{"formula": "clean (0001) surface of ruthenium", "case": "surface Ru atom (bonded to 9 Ru, and to C of the adsorbate; level with the adsorbate-free surface's top heavy atom; one of 3 alike) beside the adsorbed product of the step InMe3 → InMe2* + Me*, surface concentration Γ = 0.99 nm⁻²", "xc": "r2SCAN+rVV10", "remark": "the product may have lower forms", "lower end of the Ru–Ru bond-length range [Å]": 2.59, "length of the longest ruthenium–ruthenium bond [Å]": 2.73, "interatomic distance of the Ru-C bond (substrate to adsorbate) [Å]": 2.28}